DFT results

| compound | symmetry | functional | refractive index at long wavelengths | electronic permittivity | refractive index at 589 nm | birefringence at long wavelengths | birefringence at 589 nm | onset of direct absorption at 1 per μm [eV] |
|---|---|---|---|---|---|---|---|---|
| YIn2IO8 | Cmmm | r2SCAN shifted to the HSE06 gap | 1.98 | 3.93 | 2.05 | 0.067 | 0.046 | 2.85 |